A (110) slab of NaCl-type CHf (film thickness 19.4 Å) was studied in DFT (PBE) (remark: doubtful: it includes the strain energy of another functional's geometry), where its surface formation energy equals 3.66 J/m2. Experimentally, CHf (phase not stated) has a mean surface energy of 1.825 J/m² (1773 K, multiphase equilibrium). Within DFT (PBE), the (10-10) surface of AlInO3 (P63/mmc) (11.3 Å film) (remark: doubtful: it includes the strain energy of another functional's geometry) is found to have a surface formation energy of 0.88 J/m2. Within optB88-vdW, a (100) slab of umangite (Cu$_{3}$Se$_{2}$) (film thickness 9.6 Å) (remark: doubtful: it includes the strain energy of another functional's geometry) is found to have a surface formation energy of 1.09 J/m2. Within DFT (PBE), a (010) slab of monoclinic ordered PtGe$_{0.5}$Si$_{0.5}$ (P2$_{1}$/m, monoclinic) (film thickness 7.3 Å) (remark: doubtful: it includes the strain energy of another functional's geometry) is found to have a surface formation energy of 1.26 J/m2. Within SevenNet-l3i5 (machine-learned potential), a (11-20) slab of rhombohedral Al$_{2}$AuCoTl$_{2}$ (R-3m, rhombohedral) (film thickness 8.4 Å) is found to have a surface formation energy of 0.74 J/m2. Within DFT (PBEsol), a (010) slab of orthorhombic ordered Sc$_{0.5}$Al$_{0.5}$N (Pmmn, orthorhombic) (film thickness 4.4 Å) is found to have a surface formation energy of 1.16 J/m2. A (110) slab of zinc-blende GaSb (film thickness 17.3 Å) was studied in DFT (PBE) (remark: doubtful: it includes the strain energy of another functional's geometry), where its surface formation energy equals 0.47 J/m2. Within DFT (PBE), a (110) slab of chalcopyrite CuInS$_{2}$ (I-42d, tetragonal) (film thickness 3.9 Å) is found to have a surface formation energy of 0.32 J/m2.